crystal	space group	case	method	mean transverse strain [%]
intermetallic PtNiAl3	P3m1, trigonal	under uniaxial strain of -0.8% in the [1-100] direction	DFT-PBE	0.217
rutile SnO2	P42/mnm	+0.8% uniaxial strain along [001]	DFT-PBEsol	-0.290
PdSe	P63/mmc	-1% uniaxial strain along [0001]	DFT-r2SCAN	0.383
intermetallic RuNi6Al	P4/mmm, tetragonal	under uniaxial strain of -0.8% in the [110] direction	DFT-PBE	0.314
rhombohedral KNbO3	R3m, rhombohedral	under uniaxial strain of -2% in the [11-20] direction	DFT-PBEsol	0.719
InAl2N3 (indium aluminum nitride)	P3m1, trigonal	under uniaxial strain of +2% in the [11-20] direction	DFT-PBE	-0.518
ordered ZnSe0.5Te0.5	R3m, rhombohedral	under uniaxial strain of +2% in the [0001] direction	DFT-PBEsol	-0.476
SnPb2S3	I4/mmm	-1.5% uniaxial strain along [001]	DFT-PBE	0.157
beta-LaSc3B4O12	-	under uniaxial strain of -3% in the [1-100] direction	DFT-PBEsol	1.156
gamma-InSe	R3m	+1.5% uniaxial strain along [11-20]	PBE+D3(BJ)	-0.429
In4Al2P3Sb3	P3m1	+1.5% uniaxial strain along [0001]	DFT-PBEsol	-0.335
YGaAl2N4	P-42m	-1% uniaxial strain along [001]	DFT-PBEsol	0.402